DFT results

1. am-InGaZnO4, In atom (neighbours O at 2.15, 2.16, 2.20, 2.21, 2.26 and 2.35 Å; nearest metal Zn at 3.16 Å; 5.27 Å from the defect) at an O vacancy (charge +1; the missing O was bonded to 2 In and 2 Zn; nearest metals Zn at 1.9 Å, In at 2.1 Å, In at 2.4 Å, Ga at 3.0 Å and Zn at 3.4 Å): LAK on r²SCAN geometries (remark: not checked against measurements; a learned potential made the glass; it may ionize in a larger cell; the isotropic part lacks core polarization; this form is never the stable one in HSE06) isotropic ¹¹⁵In hyperfine coupling 68.7 MHz, principal ¹¹⁵In hyperfine value (smallest in size) 67.9 MHz, principal ¹¹⁵In hyperfine value (middle in size) 68.1 MHz, principal ¹¹⁵In hyperfine value (largest in size) 70.1 MHz